## TaSn2 [#151], neutral antisite Ta on the Sn sublattice, Ta-rich case, periodic cell with 27 atoms
MACE-MPA-0 (machine-learned potential) results
formation energy: 0.64 eV

## In3Ga3Se5Te [#156], neutral vacant Ga site (site 1 of 3), 48-atom cell, chemical potentials of the pure elements
r²SCAN+D3(BJ) results
formation energy: 2.29 eV